DFT-r2SCAN run on RuBiSe (space group #14) finished: rms displacement at 298 K (Bi, a) = 0.067 Å, rms displacement at 298 K (Bi, b) = 0.065 Å, rms displacement at 298 K (Bi, c) = 0.067 Å, rms displacement at 298 K (Ru, a) = 0.058 Å, rms displacement at 298 K (Ru, b) = 0.058 Å, rms displacement at 298 K (Ru, c) = 0.058 Å
DFT-r2SCAN run on Sr2Ga2S5 (space group Pbca), at 600 K finished: lattice thermal conductivity within one 100 nm grain (a) = 0.77 W/(m K), lattice thermal conductivity within one 100 nm grain (b) = 0.67 W/(m K), lattice thermal conductivity within one 100 nm grain (c) = 0.85 W/(m K)